cubic SrCl2(110)/cubic Mg2Sn(110), coincidence cell 4 was studied in r2SCAN+rVV10, where its work of separation (WoS) equals 0.472 J/m², its d_min (film–substrate) equals 2.52 Å and its interface dipole equals -2.16 eV.
Within r2SCAN+rVV10, C2/m BaBiO3(10-1) on I4/m Ba2CaWO6(112) is found to have a work of separation (WoS) of 2.22 J/m², a d_min (film–substrate) of 1.94 Å and an interface dipole of 0.329 eV.
tetragonal Ca4Sb2O(001)/tetragonal Ca4As2O(001) was studied in r2SCAN+rVV10, where its work of separation (WoS) equals 1.29 J/m², its d_min (film–substrate) equals 3.01 Å and its interface dipole equals 0.603 eV.
Within r2SCAN+rVV10, tetragonal SnO2(110)/cubic CsHgF3(110), coincidence cell 4 is found to have a work of separation (WoS) of 1.46 J/m², a d_min (film–substrate) of 2.01 Å and an interface dipole of 0.656 eV.
hexagonal AlN(10-10)/tetragonal Ca2ZnN2(110) was studied in r2SCAN+rVV10, where its work of separation (WoS) equals 1.38 J/m², its d_min (film–substrate) equals 2.10 Å and its interface dipole equals 2.06 eV.
Within r2SCAN+rVV10, orthorhombic Pd3S(001)/orthorhombic TiSi(001) is found to have a work of separation (WoS) of 3.52 J/m², a d_min (film–substrate) of 2.25 Å and a work function difference (Pd3S minus TiSi) of 1.05 eV.
Within r2SCAN+rVV10, cubic CsCl(110)/orthorhombic SrSnO3(001) is found to have a work of separation (WoS) of 0.780 J/m², a d_min (film–substrate) of 2.93 Å and an interface dipole of -1.84 eV.
bcc Li(110)/orthorhombic Zr2Se(010) was studied in r2SCAN+rVV10, where its work of separation (WoS) equals 1.58 J/m², its d_min (film–substrate) equals 2.53 Å and its work function difference (Li minus Zr2Se) equals -0.433 eV.
Within r2SCAN+rVV10, Pm-3m BaMoO3(100) on C2/m CuAl(001) is found to have a work of separation (WoS) of 2.46 J/m², a d_min (film–substrate) of 1.89 Å and a work function difference (BaMoO3 minus CuAl) of -0.746 eV.
γ-AgI(110)/zircon-type HfSiO4(101) was studied in r2SCAN+rVV10, where its work of separation (WoS) equals 0.596 J/m², its d_min (film–substrate) equals 2.34 Å and its interface dipole equals 0.753 eV.
Pm-3m LaPd3(111) on Fd-3m Si(111) was studied in r2SCAN+rVV10 (remark: this method failed a lab check: work of separation), where its work of separation (WoS) equals 2.88 J/m².
cubic TiN(100)/cubic TiRu(100) was studied in r2SCAN+rVV10, where its work of separation (WoS) equals 4.75 J/m², its d_min (film–substrate) equals 2.00 Å and its work function difference (TiN minus TiRu) equals -1.12 eV.
Fm-3m Ag(110) on P4/nmm LaCuOS(102) was studied in r2SCAN+rVV10 (remark: this method failed a lab check: work of separation), where its work of separation (WoS) equals 0.974 J/m².
cubic Ir(100)/tetragonal CuMnAs(001) was studied in r2SCAN+rVV10, where its work of separation (WoS) equals 5.34 J/m², its d_min (film–substrate) equals 2.67 Å and its work function difference (Ir minus CuMnAs) equals 1.05 eV.
monoclinic HfZrO4(102) [ferroelectric hafnia (210)]/rhombohedral RbHoSe2(10-14) was studied in r2SCAN+rVV10, where its work of separation (WoS) equals 1.09 J/m², its d_min (film–substrate) equals 2.17 Å and its interface dipole equals 0.227 eV.
Within r2SCAN+rVV10, C15 YPt2(111)/cubic BeS(110), coincidence cell 2 (remark: this method failed a lab check: work of separation) is found to have a work of separation (WoS) of 1.65 J/m².